1. orthorhombic CaTiO3 in Pnma: r2SCAN with HSE06 band edges (remark: By its imaginary polar vibration the perfect crystal would distort at 0 K, and these numbers are for the undistorted form) p type limit above valence band 1.28 eV, n type limit below conduction band -0.97 eV
2. cubic Cd7MgTe8 in F-43m, migration of the magnesium vacancy, ion charge: 2, path: the easiest: HSE06 on a learned potential's paths migration barrier by its own sites alone 2.12 eV
3. scheelite-type ScLiF4, (001) slab, 2 F termination above LiSc, from the bulk band edges: HSE electron affinity 2.4 eV
4. rhombohedral AlZnAsS in R3m, Si_Al: HSE transition level above valence band (+1/0) 2.24 eV, transition level below conduction band (+1/0) 0.03 eV
5. tetragonal Bi2Ca4O in I4/mmm, N_O, under the most favorable growth conditions for the defect: r2SCAN+rVV10 with HSE06 band edges formation energy with Fermi level in mid gap -0.40 eV
6. tetragonal Cd4Te2SeS in I-42m, N_S: r2SCAN+rVV10 with HSE06 band edges transition level above valence band (0/-1) 0.07 eV, transition level below conduction band (0/-1) 1.31 eV
7. bixbyite In2O3 in Ia-3, F_O-Si_In complex: HSE net spin moment (charge +2) 0 μB
8. tetragonal ZnMg3O4 in P4/mmm: r²SCAN nearest neighbours (Mg–O) 2.09 Å, nearest neighbours (Zn–O) 2.11 Å
9. dmitryivanovite (Al2CaO4), (001) slab, 2 O termination above O: r²SCAN surface energy 1.7 J/m2
10. BaMg2Si2O7 in C2/c, (110) surface, ending in half a plane of O over O, from the bulk band edges: r²SCAN electron affinity 1.8 eV
11. Ca0.75Ba0.25F2 in Pnma, random alloy: HSE theoretical band gap 9.3 eV
12. tetragonal Ni2CaAs2 in I4/mmm, (103) slab, Ni termination above As: r²SCAN outer atoms move out from slab middle (Ni) -0.44 Å
13. cubic perovskite SrSiO3, O_i, under the most favorable growth conditions for the defect: r2SCAN with HSE06 band edges formation energy with Fermi level in mid gap 4.20 eV
14. triclinic SrBa3Sb2O9 in P-1, V_O, 2i site, fractional coordinates 0.05, 0.56, 0.23, growth regime where this defect forms most readily: r2SCAN with HSE06 band edges (remark: further charges may be stable) formation energy with Fermi level in mid gap 0.48 eV
15. monoclinic Na2Te2O5 in C2/c, Na_i, under the most favorable growth conditions for the defect: r2SCAN with HSE06 band edges (remark: further charges may be stable) formation energy with Fermi level at valence band top (charge +1) -0.63 eV, formation energy with Fermi level at valence band top (charge 0) 1.99 eV
16. PrPt in Cmcm, (010) surface, ending in Pr over Pt: r²SCAN work function 2.6 eV
17. tetragonal ZrS in P4/nmm, V_S×, in the sulfur-rich limit: r²SCAN formation energy 3.7 eV
18. omeiite (OsAs2), (101) slab, As termination above Os: r²SCAN tensile surface stress averaged over directions 0.4 N/m
19. trigonal Sn4Te5 in P-3m1: r2SCAN+rVV10 layer strain when freed -0.7 %, layer spacing in the crystal 17.59 Å, shortest contact between layers 3.88 Å
20. half-Heusler NiYSb, V_Sb: HSE transition level above valence band (+1/0) 0.41 eV, transition level below conduction band (+1/0) 0.03 eV
21. eta2-AlCu in C2/m, (31-3) slab, Al termination above AlCu: r²SCAN work function 4.7 eV
22. YCoC in P42/mmc, (001) surface, ending in half a plane of Y over CoC: r²SCAN work function 2.0 eV
23. trigonal Zn2CaSb2 in P-3m1, O_Sb, under the most favorable growth conditions for the defect: r2SCAN+rVV10 with HSE06 band edges (remark: further charges may be stable) formation energy with Fermi level in mid gap 1.71 eV
24. hexagonal CrNbSi in P-62m, (10-10) slab, Nb termination above Si: r²SCAN work function 4.0 eV
25. Ga2SiSe in I-42d, Si vacancy: r2SCAN with HSE06 band edges (remark: further charges may be stable) unpaired electrons (charge +2) 0.00, unpaired electrons (charge +1) 1, unpaired electrons (charge 0) 0.00, unpaired electrons (charge -1) 1, unpaired electrons (charge -2) 0.00
26. alpha-Al2O3 in R-3c, Cl on O's site next to a vacancy of Al: HSE (remark: Cl_O–v_Al can rearrange into a lower defect; v_Al can rearrange into a lower defect) binding energy (positive if they attract) (Fermi level at mid-gap) 2.93 eV, binding energy (positive if they attract) (between neutral defects) 9.74 eV
27. chalcopyrite GaAgS2, V_S: r2SCAN with HSE06 band edges unpaired electrons (charge +2) 0.00, unpaired electrons (charge 0) 0.00, unpaired electrons (charge -1) 1, unpaired electrons (charge -2) 0.00
28. tetragonal GaInAg2Te4 in I-4, Si_Ga: r2SCAN+rVV10 with HSE06 band edges transition level above valence band (+1/0) 1.12 eV, transition level below conduction band (+1/0) 0.01 eV
29. Ba2Ho(BO3)2Cl in P21/m, Mg on Ho's site: r2SCAN with HSE06 band edges (remark: further charges may be stable; 4f levels left out) transition level above valence band (0/-1) 1.49 eV, transition level below conduction band (0/-1) 4.32 eV
30. orthorhombic SrMnO4B in Pnma, (101) slab, O (out of SrO3) termination above B, SrO2 (out of SrO3) and Sr: r2SCAN+U surface energy 1.0 J/m2
31. monoclinic MoCaSr2O6 in P2_1/c, La_Ca, under the most favorable growth conditions for the defect: r2SCAN with HSE06 band edges (remark: further charges may be stable) formation energy with Fermi level at valence band top (charge +2) -3.75 eV, formation energy with Fermi level at valence band top (charge +1) -2.93 eV, formation energy with Fermi level at valence band top (charge 0) 0.32 eV
32. monoclinic Hg2Ge2AsP3 in C2, (001) slab, half a plane of As termination above Hg: r²SCAN mean surface energy 0.57 J/m², mean tensile surface stress averaged over directions 1.7 N/m